Computed values

Compound & Symmetry & System & Functional & Formation energy [eV atom⁻¹] & expt. \\
\hline
Cs$_2$BeSiS$_4$ & Imm2 & - & DFT (PBE) & -1.16 & - \\
RhPd$_4$Zn$_5$ & P4/m & spin-unpolarized & r2SCAN meta-GGA & -0.59 & - \\
NaMnBr3 & R3c & - & r²SCAN+U+rVV10 & -1.44 & - \\
thorium oxyfluoride & Pnma & - & r²SCANh & -4.35 & ThOF2 (phase not stated): formation enthalpy -1665.2 kJ/mol (298 K) \\
CeFe4Ni8 & I4/mmm & - & r2SCAN meta-GGA & -0.16 & - \\
RaBaFe$_4$O$_8$ & P$\bar{4}$ & - & r²SCAN+U & -2.08 & - \\
Cs2NaCeI6 & Fm-3m & - & r²SCAN+U & -1.72 & - \\
SrOs$_2$P$_2$ & I4/mmm & - & r2SCAN meta-GGA & -0.76 & - \\